DFT results

Na$_2$Ni$_3$P$_2$O$_{10}$H$_2$ in C2/m was studied in r2SCAN+U, where its B/G equals 2.19, its longitudinal acoustic velocity equals 6.37 km/s, its transverse wave speed c$_T$ equals 3.40 km/s, its mean sound speed equals 3.80 km/s, its Debye characteristic temperature equals 521 K and its minimum lattice thermal conductivity κ$_{min}$ equals 1.6 W/mK. Within r²SCAN, In$_4$Au$_2$Ca$_3$ in C2/m (remark: metallic, and in good metals electrons carry most of the heat) is found to have a B/G of 1.96, a longitudinal acoustic velocity of 3.49 km/s, a transverse wave speed c$_T$ of 1.92 km/s, a mean sound speed of 2.14 km/s, a Debye characteristic temperature of 218 K and a minimum lattice thermal conductivity κ$_{min}$ of 0.47 W/mK. Within r²SCAN, GaAu$_2$ in Cmc2$_1$ (remark: metallic, and in good metals electrons carry most of the heat) is found to have a B/G of 4.28, a longitudinal acoustic velocity of 3.27 km/s, a transverse wave speed c$_T$ of 1.38 km/s, a mean sound speed of 1.56 km/s, a Debye characteristic temperature of 180 K and a minimum lattice thermal conductivity κ$_{min}$ of 0.50 W/mK. Within r²SCAN, Ti$_6$SiC$_4$ in Cmcm (remark: metallic, and in good metals electrons carry most of the heat) is found to have a B/G of 1.38, a longitudinal acoustic velocity of 9.30 km/s, a transverse wave speed c$_T$ of 5.65 km/s, a mean sound speed of 6.24 km/s, a Debye characteristic temperature of 817 K and a minimum lattice thermal conductivity κ$_{min}$ of 2.2 W/mK. Within r²SCAN, Mn$_2$Si in Pnma (remark: metallic, and in good metals electrons carry most of the heat) is found to have a B/G of 1.95, a longitudinal acoustic velocity of 6.26 km/s, a transverse wave speed c$_T$ of 3.46 km/s, a mean sound speed of 3.85 km/s, a Debye characteristic temperature of 496 K and a minimum lattice thermal conductivity κ$_{min}$ of 1.4 W/mK. Within r²SCAN, Pt$_8$Pd$_2$Mn in C2/m (remark: metallic, and in good metals electrons carry most of the heat) is found to have a B/G of 3.28, a longitudinal acoustic velocity of 4.27 km/s, a transverse wave speed c$_T$ of 1.99 km/s, a mean sound speed of 2.24 km/s, a Debye characteristic temperature of 270 K and a minimum lattice thermal conductivity κ$_{min}$ of 0.75 W/mK. ZnCu$_8$Y$_3$ in R3m was studied in r²SCAN (remark: metallic, and in good metals electrons carry most of the heat), where its B/G equals 2.99, its longitudinal acoustic velocity equals 4.41 km/s, its transverse wave speed c$_T$ equals 2.12 km/s, its mean sound speed equals 2.39 km/s, its Debye characteristic temperature equals 283 K and its minimum lattice thermal conductivity κ$_{min}$ equals 0.77 W/mK. Within r²SCAN, Al$_4$Ag$_2$LaSi in P4/nmm (remark: metallic, and in good metals electrons carry most of the heat) is found to have a B/G of 1.86, a longitudinal acoustic velocity of 5.47 km/s, a transverse wave speed c$_T$ of 3.06 km/s, a mean sound speed of 3.41 km/s, a Debye characteristic temperature of 377 K and a minimum lattice thermal conductivity κ$_{min}$ of 0.89 W/mK. Within r2SCAN+U, selenate jarosite RbFe$_3$Se$_2$O$_{14}$H$_6$ is found to have a B/G of 1.36, a longitudinal acoustic velocity of 5.14 km/s, a transverse wave speed c$_T$ of 3.13 km/s, a mean sound speed of 3.46 km/s, a Debye characteristic temperature of 462 K and a minimum lattice thermal conductivity κ$_{min}$ of 1.3 W/mK. Within r2SCAN+U, monoclinic ilvaite CaFe$_3$Si$_2$O$_9$H is found to have a B/G of 2.09, a longitudinal acoustic velocity of 7.47 km/s, a transverse wave speed c$_T$ of 4.04 km/s, a mean sound speed of 4.51 km/s, a Debye characteristic temperature of 612 K and a minimum lattice thermal conductivity κ$_{min}$ of 1.8 W/mK. ZnPd$_3$ in I4/mmm was studied in r²SCAN (remark: metallic, and in good metals electrons carry most of the heat), where its B/G equals 4.15, its longitudinal acoustic velocity equals 4.52 km/s, its transverse wave speed c$_T$ equals 1.93 km/s, its mean sound speed equals 2.18 km/s, its Debye characteristic temperature equals 266 K and its minimum lattice thermal conductivity κ$_{min}$ equals 0.78 W/mK. KSrNb2O6F in Immm was studied in r²SCAN, where its B/G equals 1.85, its longitudinal acoustic velocity equals 5.56 km/s, its transverse wave speed c$_T$ equals 3.12 km/s, its mean sound speed equals 3.47 km/s, its Debye characteristic temperature equals 418 K and its minimum lattice thermal conductivity κ$_{min}$ equals 1.1 W/mK. Within r²SCAN, ZnNi$_6$Ge in P$\bar{6}$m2 (remark: metallic, and in good metals electrons carry most of the heat) is found to have a B/G of 2.56, a longitudinal acoustic velocity of 5.76 km/s, a transverse wave speed c$_T$ of 2.92 km/s, a mean sound speed of 3.27 km/s, a Debye characteristic temperature of 437 K and a minimum lattice thermal conductivity κ$_{min}$ of 1.3 W/mK. Within r2SCAN+rVV10, C$_9$H$_{12}$N$_4$O in P2$_1$ is found to have a B/G of 2.14, a longitudinal acoustic velocity of 3.91 km/s, a transverse wave speed c$_T$ of 2.10 km/s, a mean sound speed of 2.34 km/s, a Debye characteristic temperature of 338 K and a minimum lattice thermal conductivity κ$_{min}$ of 1.1 W/mK. Within r2SCAN+U, PbNiO3 in R3c is found to have a B/G of 2.19, a longitudinal acoustic velocity of 5.26 km/s, a transverse wave speed c$_T$ of 2.80 km/s, a mean sound speed of 3.13 km/s, a Debye characteristic temperature of 409 K and a minimum lattice thermal conductivity κ$_{min}$ of 1.2 W/mK. Zn$_7$P$_{10}$ in Fdd2 was studied in r²SCAN, where its B/G equals 1.60, its longitudinal acoustic velocity equals 5.78 km/s, its transverse wave speed c$_T$ equals 3.37 km/s, its mean sound speed equals 3.74 km/s, its Debye characteristic temperature equals 425 K and its minimum lattice thermal conductivity κ$_{min}$ equals 1.0 W/mK. Within r2SCAN+U, GaMnLaO$_5$ in Pbam is found to have a B/G of 2.28, a longitudinal acoustic velocity of 6.88 km/s, a transverse wave speed c$_T$ of 3.62 km/s, a mean sound speed of 4.05 km/s, a Debye characteristic temperature of 528 K and a minimum lattice thermal conductivity κ$_{min}$ of 1.5 W/mK. NbTaSn$_2$S$_4$ in P$\bar{6}$m2 was studied in r²SCAN (remark: metallic, and in good metals electrons carry most of the heat), where its B/G equals 2.36, its longitudinal acoustic velocity equals 4.40 km/s, its transverse wave speed c$_T$ equals 2.29 km/s, its mean sound speed equals 2.56 km/s, its Debye characteristic temperature equals 276 K and its minimum lattice thermal conductivity κ$_{min}$ equals 0.66 W/mK. Within r²SCAN, Ga$_3$Zn$_4$MgY$_2$ in P$\bar{4}$m2 (remark: metallic, and in good metals electrons carry most of the heat) is found to have a B/G of 1.61, a longitudinal acoustic velocity of 4.91 km/s, a transverse wave speed c$_T$ of 2.86 km/s, a mean sound speed of 3.17 km/s, a Debye characteristic temperature of 357 K and a minimum lattice thermal conductivity κ$_{min}$ of 0.85 W/mK. Within r²SCAN, GaCaTeO$_6$ in P$\bar{3}$1c (remark: metallic, and in good metals electrons carry most of the heat) is found to have a B/G of 2.57, a longitudinal acoustic velocity of 5.80 km/s, a transverse wave speed c$_T$ of 2.93 km/s, a mean sound speed of 3.29 km/s, a Debye characteristic temperature of 419 K and a minimum lattice thermal conductivity κ$_{min}$ of 1.2 W/mK. Within r²SCAN, SmKF$_4$ in Pnma is found to have a B/G of 2.09, a longitudinal acoustic velocity of 4.74 km/s, a transverse wave speed c$_T$ of 2.56 km/s, a mean sound speed of 2.86 km/s, a Debye characteristic temperature of 349 K and a minimum lattice thermal conductivity κ$_{min}$ of 0.92 W/mK. NaPt3O4 in Pm-3n was studied in r²SCAN (remark: metallic, and in good metals electrons carry most of the heat), where its B/G equals 3.03, its longitudinal acoustic velocity equals 5.13 km/s, its transverse wave speed c$_T$ equals 2.45 km/s, its mean sound speed equals 2.76 km/s, its Debye characteristic temperature equals 363 K and its minimum lattice thermal conductivity κ$_{min}$ equals 1.1 W/mK. Within r2SCAN+U, Zn3Mn3O8 in C2/m is found to have a B/G of 2.69, a longitudinal acoustic velocity of 6.94 km/s, a transverse wave speed c$_T$ of 3.46 km/s, a mean sound speed of 3.89 km/s, a Debye characteristic temperature of 527 K and a minimum lattice thermal conductivity κ$_{min}$ of 1.6 W/mK. natisite-type TiLi$_2$SiO$_5$ was studied in r²SCAN, where its B/G equals 1.67, its longitudinal acoustic velocity equals 8.13 km/s, its transverse wave speed c$_T$ equals 4.70 km/s, its mean sound speed equals 5.21 km/s, its Debye characteristic temperature equals 719 K and its minimum lattice thermal conductivity κ$_{min}$ equals 2.1 W/mK.